CaMg6Ag4 (P-6m2)
functional: r2SCAN
ε1 at 633 nm: -17
absorptive part ε2 of the complex permittivity for 633 nm light: 6.6

Y4BiPTe2 (#10)
functional: r²SCAN+rVV10
ε1 at 633 nm: 6.5
absorptive part ε2 of the complex permittivity for 633 nm light: 6.2

bcc Sn (#229)
functional: r2SCAN
ε1 at 633 nm: -41
absorptive part ε2 of the complex permittivity for 633 nm light: 26

ScRhPdSn (#216)
functional: r2SCAN
ε1 at 633 nm: 0.60
absorptive part ε2 of the complex permittivity for 633 nm light: 10